First-principles data

Task: estimate the LAK on r²SCAN geometries result for an O atom (bonded to 2 In and 1 Ga at 1.84 to 2.16 Å) in amorphous multicomponent oxide with In, Ga and Zn cations in a mole ratio of 4:1:1 (defect-free, quenched sample 5) (remark: such values missed their lab check; a learned potential made the glass).
Answer: nuclear quadrupole coupling constant C_Q of ¹⁷O 3.42 MHz

Task: estimate the HSE06 on r²SCAN geometries result for Ge_Ga-doped α-Ga2O3 (R-3c) at 3.12% Ga-site occupancy (1.3×10^21 cm^-3) (periodic array of neutral dopants, at the undoped r2SCAN lattice, no spin-orbit coupling) (remark: this method missed its lab check).
Answer: optical effective mass along the c axis (undoped host, rigid bands, same electron concentration) 0.439 m0 and Drude effective mass transverse to the c axis of the dopant-free host with the same number of electrons in rigid bands 0.414 m0

Task: estimate the r²SCAN+rVV10 result for a single Pt atom adsorbed at the B step edge (triangular microfacet) of Os(0001) (remark: this method missed its lab check on barriers).
Answer: migration barrier on the upper terrace, by hopping 0.410 eV, E_d for hopping along the lower side of the step edge 0.747 eV, step-descent barrier by hopping, from the upper step edge 0.272 eV and Ehrlich–Schwoebel barrier for hopping (step-descent saddle energy minus terrace saddle energy) -0.202 eV

Task: estimate the DD-RSH-CAM result for a K-on-Sc substitution in C-type Sc2O3 (on the 8a site with 6 O neighbours at a mean 2.12 Å) (remark: a charge may not be stable).
Answer: emission bandwidth at 300 K for electron capture by a center of charge -1 0.76 eV

Task: estimate the r²SCAN ΔSCF on HSE06 geometries result for an Al atom (bonded to 5 O at 1.88 to 2.05 Å; 4.1 Å from the defect's centre; 2.1 Å into the amorphous Al2O3 from the interface at the Si face (0001) of 4H-SiC) at interstitial H (charge +1; 4.0 Å into the amorphous Al2O3 from the interface at the Si face (0001) of 4H-SiC) in a stack of 4H-SiC(0001) with an overlayer of Al2O3 (remark: atoms' shifts narrowly missed their lab check; one small model of the interface; the frozen core made Al's shifts 12% off in test molecules).
Answer: Al 2p core-level shift relative to the same atom in the defect-free structure 0.45 eV

Q: What does HSE06 give for the complex formed by a N-on-O antisite defect and a N-on-O antisite defect in orthorhombic Si2N2O (No. 36) (charge +1, spin 1/2, about Cs symmetry)?
A: The N↑ − N↓ summed over all N atoms is 0.96 electrons, the N↑ − N↓ summed over all O atoms is 0.01 electrons and the N↑ − N↓ summed over all Si atoms is 0.03 electrons.

Q: What does r2SCAN give for a cadmium–tellurium divacancy in zincblende CdTe (No. 216) (charge +2, atom: Cd with 3 Te at 2.74 to 2.78 Å, 3.5 Å from the defect)?
A: The ground-state partial charge on cadmium from Bader analysis is 0.58 e and the Bader charge difference Δq of Cd (defective minus pristine crystal) is -0.02 e.

Q: What does LAK on r²SCAN geometries give for an O atom (bonded to 1 In and 3 Zn; 3.41 Å from the defect) at interstitial H (charge -1; as a hydroxyl; nearest metals Zn at 2.5 Å, Zn at 2.6 Å, Zn at 2.7 Å, Zn at 2.7 Å and Zn at 2.8 Å) in amorphous In-Zn-O with In:Zn = 1:3 (remark: such values missed their lab check; a learned potential made the glass; it may ionize in a larger cell; metals trap two of the electrons, and in HSE06 such forms are almost never as stable as charge +1; includes a lasting rearrangement of the glass; the sign means little, as η is near 1)?
A: The nuclear quadrupole coupling constant C_Q of ¹⁷O is 1.80 MHz.

Q: What does RPBE-D3//r²SCAN+rVV10 give for MeOH adsorbed on bare InAs(110) (coverage 0.64 per nm², intact) (remark: the same calculation in r2SCAN+rVV10 missed its lab check)?
A: The adsorption energy (negative if bound) is -0.68 eV.

Q: What does PBE0-D3(BJ)//ωB97X-D3(BJ) give for the gas-phase oxidative addition Rh(C2H4)(acac) + N2H4 → Rh(C2H4)(acac)(NH2)2 (acac: acetylacetonate) (remark: the same calculation in ωB97M-V missed its lab check on transition metals' reaction enthalpies)?
A: The ΔH_rxn at 298 K is -101.0 kJ/mol.

Task: estimate the binary-encounter-Bethe (BEB) theory on G0W0 levels//ωB97X-D3(BJ) result for gaseous TaCl(OEt) (name: chloro(ethoxo)tantalum) (remark: not checked against measurements; a ground state's spin is unsure; spin-contaminated).
Answer: peak electron-impact TICS 16.9 Å² and peak position of the electron-impact ionization cross section 68 eV

Q: What does r²SCAN on r²SCAN+rVV10 geometries give for a surface Ir atom (bonded to 9 Ir, and to O of the adsorbate; 1.2 Å below the adsorbate-free surface's top heavy atom) beside reacted MoOCl4 (split into Cl3MoO (on Ir and O) and Cl (on Ir)) on p(2×2)-O/Ir(111) (0.25 ML, fcc hollow) (coverage 0.98 per nm²) (remark: other products may be lower)?
A: The initial-state Bader charge of Ir (no core hole) is 0.18 e and the Ir Bader charge (core-hole state, incl. hole charge) is 0.01 e.

Task: estimate the ωB97M-V/SMD//B3LYP-D4 result for the oxidation of the Si–Si bond in the silicon cluster model SiH(SiH3)(OH)-SiH3 by ClO⁻ in aqueous solution (3 further explicit waters, etchant at 1 mol/L, a second alternative to the lowest path found, multistep oxidation) (remark: this method missed its lab check; only the oxidant's O transfer was searched, and its Cl transfer may be much faster).
Answer: overall free-energy barrier ΔG‡ (25 °C, largest climb from the reactants or any earlier minimum) 48.8 kJ/mol

Q: What does r²SCAN+rVV10 give for a free-standing (001) slab of polar orthorhombic (Pca21) HfO2 with 6 cation layers (polar axis c, 1×2 cell, with 2 × (OH⁻ added on the positive face and H⁺ added on the negative face), doped with 2 N for O and 1 O vacancy per 52 Å² cell, dopants in the outermost cation layer at the polarization's negative face) (remark: this method missed its lab check; the doped film is only metastable with the dopants in the middle; includes a rearrangement of a face with the dopants in the middle)?
A: The ΔE_seg referenced to the centre of the slab (negative favours segregation) is -1.053 eV per N.

Task: estimate the r²SCAN+rVV10 result for the reaction Si-O + CH3OH → Si-OCH3 + H-O of one molecule with one Si-O bond in porous carbon-doped oxide (SiCOH) with a methyl-to-silicon ratio of 2:3 (Si27C18O45H54 supercell) (at one 1.61 Å bond picked as typical, with the attacked Si bonded to 4 O, and the leaving O to 2 Si at an angle of 143° to the bond) (remark: the glass is a bond-switching model; the highest of 2 saddles; rough, as the saddle's unstable mode wasn't resolved).
Answer: zero-point correction to E_TS, with the free gas and the empty glass as reference 0.04 eV

Task: estimate the HISS result for a N-on-O substitution in anatase (TiO2) (net spin 0 μB at charge +7 and 1 μB at charge +6) (remark: it has rearranged away from the named sites; the same atoms are lower as another defect; one charge is never the lowest (negative U); an unsure charge correction; the host also self-traps holes; such barriers missed their lab check, and real ones can be far lower).
Answer: classical activation energy for hole capture at charge +6, from the CC diagram 0.01 eV and E_b (Marcus), hole capture, q = +6 0.02 eV

Task: estimate the r2SCAN result for a P-on-Al substitution in w-AlN (charge 0, C3v symmetry, atom: the defect's P, with 3 N as neighbours).
Answer: on-site force constant along the stiffest axis (all other atoms fixed) 25.9 eV/Å², on-site IFC (intermediate axis, other atoms fixed) 18.8 eV/Å² and smallest eigenvalue of the on-site force-constant matrix with all other atoms held fixed 18.6 eV/Å²

Q: What does ωB97M-V/C-PCM//B3LYP-D4 give for the aqueous cleavage of the Si-As bond of SiH2(OH)-AsH2 (a cluster model of arsenic-doped silicon) by HF2⁻ with NH4⁺ (3 further explicit waters, etchant at 1 mol/L, its parts already together, associative path) (remark: this method missed its lab check)?
A: The overall free-energy barrier ΔG‡ (25 °C, largest climb from the reactants or any earlier minimum) is 49.1 kJ/mol and the log10 k (Eyring, per bond, k in s⁻¹, 25 °C, 1 M preassociated etchant) is 4.2.

Task: estimate the PBEsol result for the band of the bend of OH bonded to three La (mixed with the bend of OH bonded to Hf and two La; the 3rd highest in wavenumber of 4 such; 6 modes per cell) at the reacting site before the step O-H* + O-HfCl3* → (O)2HfCl2* + HCl (earlier: HfCl4 binds at O-H and loses Cl as HCl) on hydroxylated (0001) face of La2O3 in the hexagonal phase with an areal density of 10.0 OH per nm² (1.2 nm² cell) (remark: not checked against measurements; one of several forms of this termination).
Answer: integrated IR absorption intensity per cell, polarised along the surface normal 12 km/mol

Task: estimate the r²SCAN with HSE06 band edges result for a substitutional Ti impurity in alpha-Ge (remark: an unsure finite-size correction; spin-orbit coupling matters here, and is left out; less sure for a partly filled d or f shell; this method missed its lab check).
Answer: (0/-1) CTL above the VBM 0.55 eV and (0/-1) CTL below the CBM 0.21 eV
As measured, Ge (Fd-3m) has a defect level above the valence band of 0.028 eV (for Ti, single acceptor 0/-, substitutional, corrected for Poole-Frenkel effect, DLTS).

Task: estimate the r2SCAN result for brittle cleavage parallel to the (111) crystallographic plane of cubic AlP (No. 216) (cut between atomic planes 2.37 Å apart, with Al outermost on one side and P on the other) (remark: not checked against measurements; may depend on the slab's thickness).
Answer: relaxed work of separation W_sep in the 1×1 surface cell (both surfaces combined) 3.63 J/m^2, ideal work of separation W_sep to create two unrelaxed surfaces 3.72 J/m^2 and unrelaxed cleavage energy per broken bond 3.01 eV

Task: estimate the HSE06 result for the complex formed by a S-on-C substitution and F in an interstitial position in 4H-SiC (No. 186) (4H polytype, charge 0, spin 1/2, on the hexagonal site of C, about Cs symmetry, nucleus: Si with 4 C at 1.88 to 1.92 Å, 5.79 Å from the atom with the most spin) (remark: probably depends on the cell's size; rough, as it's sensitive to the k-mesh; the isotropic part lacks core polarization).
Answer: eigenvalue of A(²⁹Si) closest to zero -23.0 MHz, middle principal silicon-29 HFC value by magnitude -23.1 MHz and ²⁹Si principal hyperfine coupling constant of largest magnitude -24.8 MHz

Q: What does PBEsol on HSE06 geometries give for a Mn-on-Al substitution in sapphire (Al2O3) (charge +1, spin 3/2, about C3 symmetry, nucleus: Al with 6 O at 1.85 to 1.96 Å, 3.28 Å from the atom with the most spin, mean of 3 alike) (remark: the sign means little, as η is near 1)?
A: The ²⁷Al nuclear quadrupole coupling constant (NQCC) is -1.71 MHz.

Task: estimate the r2SCAN result for the complex formed by a C-on-O substitution and H in an interstitial position in bixbyite In2O3 (net spin 1 μB at charge 0 and 0 μB at charge -1) (remark: one charge is never the lowest (negative U); the carrier changes its orbital on the way; the host also self-traps holes; such barriers missed their lab check, and real ones can be far lower).
Answer: E_b (Marcus), hole capture, q = -1 0.23 eV

Task: estimate the r²SCAN+rVV10 result for a short-circuited CoAl/PbZr0.5Ti0.5O3/CoAl (001) heterostructure with Co-terminated CoAl and with PbZr0.5Ti0.5O3 in the tetragonal P4mm phase (17 cation planes thick, ending in PbO, ordered alloy, CsCl-type CoAl strained to fit the film, abrupt single-domain model, planes counted from the interface that the polarization points away from) (remark: not checked against measurements).
Answer: DOS at the Fermi level in cation layer 1 0.15 per eV per cation, DOS at the Fermi level in cation layer 2 0.032 per eV per cation, DOS at the Fermi level in cation layer 3 0.0076 per eV per cation, DOS at the Fermi level in cation layer 4 0.0013 per eV per cation, DOS at the Fermi level in cation layer 5 0.00031 per eV per cation and DOS at the Fermi level in cation layer 6 3.1e-05 per eV per cation

Q: What does r²SCAN + a Boltzmann size-effect model give for orthorhombic YCoSi2 (No. 63) ((111) top surface, current in that plane and perpendicular to [10-1], single crystal with fully diffuse surfaces) (remark: not checked against measurements; its bulk resistivity comes from a calculation that missed its lab check)?
A: The line resistivity at 295 K (5 nm CD, aspect ratio 1) is 158 μΩ-cm, the line resistivity at 295 K (10 nm CD, aspect ratio 1) is 113 μΩ-cm and the line resistivity at 295 K (20 nm CD, aspect ratio 1) is 91.8 μΩ-cm.

Q: What does r²SCAN+rVV10//rev-vdW-DF2 give for the reaction Co(Me-amd)2(g) + 2 SiH4(g) → CoSi2(s) + 2 CH3CHNCH3(g) + 2 HCN(g) + 5 H2(g) (Me-amd: N,N'-dimethylacetamidinate) (remark: this method missed its lab check, putting depositions too far uphill)?
A: The electronic contribution to the reaction energy is 1.52 eV, the Gibbs free energy of reaction at 200 °C and 1 bar partial pressure of each gas is -2.69 eV, the Gibbs free energy of reaction at 300 °C and 1 bar partial pressure of each gas is -3.44 eV and the Gibbs free energy of reaction at 400 °C and 1 bar partial pressure of each gas is -4.20 eV.

Q: What does HSE06 give for an O vacancy decorated with 2 H near the interface of Al2O3 on an Ga-terminated GaAs(001) substrate (0.1 Å into the amorphous Al2O3 from interface 1, the upper cation-terminated (001) face of GaAs against Al2O3) (remark: one site in one model; this method missed its lab check)?
A: The isotropic Ga-69 hyperfine coupling constant of the atom with the largest spin density, charge state +1 is 2632.1 MHz.

Task: estimate the r2SCAN result for an O atom (bonded to 2 Ga; 2.68 Å from the defect) at an O vacancy holding one H (charge +1; as H on metal; the missing O was bonded to 3 Ga; nearest metals Ga at 1.6 Å, Ga at 2.0 Å, Ga at 3.0 Å, Ga at 3.1 Å and Zn at 3.3 Å) in amorphous Ga-Zn-O with Ga:Zn = 5:1 (remark: not checked against measurements; a learned potential made the glass; includes a lasting rearrangement of the glass; without the cell's charged background, about 0.2 eV higher per unit of positive charge; with the core hole its sign may differ).
Answer: O 1s XPS binding energy shift (initial-state approximation) referenced to the mean of all O sites in the defect-free film -0.72 eV and initial-state chemical shift of the O 1s XPS binding energy from the same atom's defect-free value -0.12 eV

Task: estimate the r²SCAN with semicore states result for an O atom (bonded to 1 In and 2 Ga at 1.82 to 2.25 Å) in amorphous In-Ga-Zn oxide (In:Ga:Zn = 3:2:1) (defect-free, quenched sample 5) (remark: such values missed their lab check; a learned potential made the glass).
Answer: nuclear quadrupole coupling constant C_Q of ¹⁷O 5.38 MHz

Q: What does r²SCAN+rVV10 give for a surface Cu atom (bonded to 9 Cu, and to Al of the adsorbate; 0.1 Å below the adsorbate-free surface's top heavy atom) beside intact adsorbed AlMeCl2 on pristine Cu(111) (coverage 1.14 per nm²)?
A: The lower end of the Cu–Cu bond-length range is 2.47 Å, the longest Cu-Cu bond distance is 2.54 Å and the distance from surface Cu to the bonded Al atom of the adsorbate is 2.48 Å.

Q: What does r²SCAN+rVV10 give for perovskite-type NaTaO3 ((111) film at 0% biaxial strain, space group P21/c) (remark: not checked against measurements; functionals give different space groups)?
A: The VBM O fraction is 0.98, the proportion of the conduction band edge derived from tantalum states is 0.95 and the proportion of the conduction band edge derived from oxygen states is 0.05.